Within r2SCAN+rVV10, Rb$_{2}$LiLaCl$_{6}$ (space group P2$_{1}$/c) is found to have a bulk modulus B of 24 GPa. BaGa2As2 (space group P21/c) was studied in r2SCAN+rVV10, where its bulk modulus B equals 45 GPa. Within PBE, Ni2Se (space group Fm-3m) is found to have a bulk modulus B of 120 GPa. Within r2SCAN, Re$_{5}$Os$_{2}$B$_{4}$ (space group R3m) is found to have a bulk modulus B of 378 GPa. LaIrGa (space group Pnma) was studied in r2SCAN, where its bulk modulus B equals 111 GPa. Within r2SCAN, Li$_{2}$SiP$_{2}$ (space group I$\bar{4}$2d) is found to have a bulk modulus B of 48 GPa. Within r2SCAN, Ti$_{6}$Ru$_{9}$Sn$_{4}$ (space group I$\bar{4}$) is found to have a bulk modulus B of 204 GPa. BaZn(CO$_{3}$)$_{2}$ (space group R$\bar{3}$m) was studied in r2SCAN, where its bulk modulus B equals 86 GPa. Within r2SCAN, LuPtC$_{2}$ (space group Amm2) is found to have a bulk modulus B of 170 GPa. Within r2SCAN, Ti4RuSi3 (space group I4/mcm) is found to have a bulk modulus B of 177 GPa. LiNi2Al (space group Fm-3m) was studied in r2SCAN, where its bulk modulus B equals 130 GPa. NaAuSe (space group Cmcm) was studied in r2SCAN, where its bulk modulus B equals 20 GPa. Within r2SCAN, NbAuAl (space group P63/mmc) is found to have a bulk modulus B of 170 GPa. Within r2SCAN+rVV10, Tl$_{2}$Cu$_{2}$HfTe$_{4}$ (space group P4$_{2}$/mcm) is found to have a bulk modulus B of 32 GPa. WReCo$_{2}$Si$_{2}$ (space group Imm2) was studied in r2SCAN, where its bulk modulus B equals 316 GPa. Within r2SCAN+rVV10, Ba2ThP2S (space group P63/mmc) is found to have a bulk modulus B of 60 GPa.